Calculated properties

When ZrTiO4 (Pbcn) is measured, the formation enthalpy is -2024.1 kJ/mol (298 K). According to GGA-PBEsol, ordered Zr₀.₅Ti₀.₅O₂ [Cm, #8] has a formation energy of -3.28 eV/atom. At the GGA-PBEsol level, MgCu2SiSSe3 [Cm] shows a formation energy of -0.58 eV/atom. According to r²SCAN, TaIrCu₃Ni [R3m, #160] has a formation energy of -0.18 eV/atom. At the PET-MAD-S 1.6+D3(BJ) (machine-learned potential) level, BaSr3S4 [P4/mmm] shows a formation energy of -2.56 eV/atom.